First-principles data

compound, symmetry, method, valence-band spin splitting Δv [meV], spin-splitting parameter α of the valence band [eV Å], conduction-band spin splitting [meV], conduction-band spin-splitting coefficient α [eV Å]
Cs2LiAlSb2 (cesium lithium aluminum antimonide), Ibam, r2SCAN + spin-orbit coupling, 0.00, 0.00, 0.00, 0.00